Computed values

In segregated at the Σ7 (321)[-111] symmetric tilt grain boundary in fcc Cu, Cu substitutional site, 0.5 Å off the boundary plane, 1 solute/0.96 nm² | DFT (r2SCAN) (remark: this method missed its lab check) | ΔE_seg (bulk Cu substitutional reference, negative = exothermic segregation): -0.51 eV